Calculated properties

crystal & system & functional & remark & barrier to permeation (highest point of the easiest path through the glass, relative to the free gas) [eV] & barrier to diffusion (highest point of the easiest path through the glass, relative to the lowest site) [eV] \\
\hline
OSG (SiCOH) with a Si-CH$_2$-Si to Si-O-Si ratio of 1:3 (Si$_{32}$C$_{16}$O$_{48}$H$_{32}$ cell) & one Ar atom, at the migration bottleneck of one glass model, centred 1.65 Å from the nearest atom before gas insertion, tightest contact 2.33 Å from guest Ar to host H & r²SCAN on r²SCAN+rVV10 geometries & not checked against measurements; the glass is a bond-switching model & 0.51 & 0.59 \\